DFT results

We ran r2SCAN+SOC on CdLu6SiZn4 in Cmmm, orthorhombic and found that its D(E) averaged from about 0.4 eV below to about 0.4 eV above EF is 0.543 states/eV per atom.